[r²SCAN] Ba15GdMgSc15O40 (10-1) in #1: surface formation energy = 1.04 J/m^2
[r²SCAN] Al4SiC4 (110) in #121 (remark: may be polar): surface formation energy = 2.12 J/m^2
[r²SCAN] Ba3Ca3CuSb2 (10-10) in #189: surface formation energy = 0.53 J/m^2
[r2SCAN+U+rVV10] copper aluminate (110) in #141 (remark: may be polar): surface formation energy = 1.95 J/m^2
[r²SCAN] neodymium aluminate (310) in #140: surface formation energy = 1.75 J/m^2
[r²SCAN] Cu2PtSiSe4 in I-42m, (001) surface: surface formation energy = 0.28 J/m^2
[r²SCAN] Na3Li4SrAg2Mg2Te8 (201) in #12: surface formation energy = 0.32 J/m^2
[r²SCAN] SrAl2ThO6 in P4/mmm, (102) surface: surface formation energy = 1.62 J/m^2